Simulation summary

Calculations on Pdᵢ in cubic BN with DD-RSH-CAM (remark: a lower state may be missing; this method missed its lab check) yield a most positive stable charge of 3 e and a minimum stable charge state of -2 e. With DD-RSH-CAM, we obtain for Auᵢ in zircon (ZrSiO₄) (remark: a lower state may be missing; the carriers may be the host's own; a further charge may be stable; a charge may not be stable; this method missed its lab check) a most positive stable charge of 4 e. Calculations on Ba_Al in luzonite-type Ga₃AlAs₄ (chemically ordered alloy) with DD-RSH-CAM (remark: this method missed its lab check) yield a most positive stable charge of 1 e and a minimum stable charge state of -1 e. Calculations on Liᵢ in HfZrO₄ (P2₁, No. 4) (chemically ordered alloy) with DD-RSH-CAM (remark: the carriers may be the host's own; a lower state may be missing; a further charge may be stable; this method missed its lab check) yield a most positive stable charge of 1 e and a minimum stable charge state of 0.00 e.